Calculated properties

At the MACE-MPA-0 (machine-learned potential) level, ZrHfCN [#25] shows a volume of 12.4 Å^3/atom.
According to PBE+D3(BJ), HfSnSe4 [P-3m1] (on the lattice of SnGeSe4) has an average nearest-neighbor distance of 2.680 angstrom and an average Hf-site bond length (6 nearest neighbors) of 2.668 angstrom.
According to r2SCAN, Al4CuRu [#65] (-1.5% equibiaxial strain in (100)) has a computed band-gap energy of 0.00 eV.
According to r2SCAN, SiGe5N8 [Pm] has a cell length a of 7.965 angstrom, a cell length b of 3.052 angstrom, a unit-cell edge length c of 7.980 angstrom, a D_calc of 4.968 g cm⁻³, an average nearest-neighbor distance of 1.804 angstrom and a lattice parameter β (conventional cell) of 119.9 degrees.
According to PBE, RuHf3N2 [#9] has an electronic density of states near the Fermi level (within about 0.4 eV) of 0.531 states/eV per atom.
According to PBEsol, TiSi3O8 [#156] (remark: doubtful) has an electron band mass of 4.38 m₀.
At the revPBE level, Rh4NbTi [#216] shows a volume of 15.9 Å^3/atom.
According to LDA, Al2PSb [#156] (at p = 3 GPa) has a frequency of the lowest Γ-point optical mode (negative values denote imaginary frequencies) of 56.76 cm⁻¹.
At the PBEsol level, AlInPAs [#25] (+1.5% equibiaxial strain in (001)) shows a largest As–ligand distance in the first coordination shell of 2.610 angstrom and a relative change in the (001) interplanar spacing of -1.683 %.
At the PBE0@PBE level, GaAl7N8 [P3m1] (at 1.5 GPa) shows a computed band-gap energy of 5.42 eV.
According to PBE, FeCl2 [#166] has a computed band-gap energy of 0.00 eV.
According to LDA, ScN [#186] (in the InN lattice) has a frequency of the lowest Γ-point optical mode (negative values denote imaginary frequencies) of 172.2 cm⁻¹.
At the r2SCAN level, rhombohedral Bi [R-3m] (-3% uniaxial strain along [1-100]) shows a computed band-gap energy of 0.00 eV. In the lab, unstrained Bi (R-3m) shows a smallest direct gap of 0.01 eV (0 K, L-point gap of a semimetal, indirect band overlap).
At the r2SCAN level, Co5Pd3Si8 [#8] (+3% axial strain in the [100] direction) shows an electronic density of states near the Fermi level (within about 0.4 eV) of 0.260 states/eV per atom, a ΔE vs. the undeformed cell of 7.030 meV/atom and a σ_uniaxial (tensile > 0) of 6.064 GPa.
According to PBE, a sheet of In2Ga2SSe3 (-0.75% biaxial strain in its plane) has an electron band mass of 0.22 m₀.
According to LDA, MgZnO2 [P-4m2] (+3.6% shear strain between [100] and [001]) (remark: without LO-TO splitting) has a maximum zone-center phonon frequency (no LO-TO splitting) of 561 cm⁻¹.